Calculated properties

formula  space group  functional  bulk elastic modulus [GPa]
InAl4P2As3  R3m  PET-OMat-S (machine-learned potential)  67
Cd3SSeTe  Imm2  DFT-PBEsol  51
Ga6AlP5As2  R3m  PET-OMat-S (machine-learned potential)  72
NiPdZn10  C2/m  DFT-PBEsol  120
Y3AsBi2  P-3m1  MACE-MPA-0 (machine-learned potential)  58
MgHfCu2Ga2  P-3m1  DFT-PBEsol  92
barium metatantalate  C2/m  DFT-PBEsol  93
Mg2TaN3  C2/m  DFT-PBEsol  194
Sr2SCl2  R-3m  DFT (LDA)  41
SrPdO3  P6322  DFT-PBEsol  98
LiCuHfBr6  R3  DFT-PBEsol  10
Sc3PtRh2Ga3  P-62m  DFT-PBEsol  134